Compound & Space group & System & Method & DOS near E$_{F}$ (about ±0.2 eV) [states/eV per atom] & Elastic strain energy [meV per atom] & Mean biaxial stress (tension positive) [GPa] \\
\hline
Pd$_{2}$B & Pnnm & (100) biaxial strain, ε = -2.4% & DFT (r2SCAN) & 0.254 & 7.835 & -4.225 \\